Calculated properties

Formula & Case & Method & Remark & Final number of molybdenum vacancies (V_Mo) & Final number of sulfur vacancies (V_S) \\
\hline
molybdenum disulphide & struck Mo lattice atom, 2H stacking, CN = 6 (S), N = 150 atoms, T = 0 K, lattice from r2SCAN+rVV10, recoil tilted ~3° from [-1010], 38° from the vector to a bonded atom, impact parameter b = 1.5 Å for the S 1.9 Å downrange, E_PKA = 42.8 eV, single run & r²SCAN molecular dynamics & may depend on what counts as a vacant site & 0.00 & 0.00 \\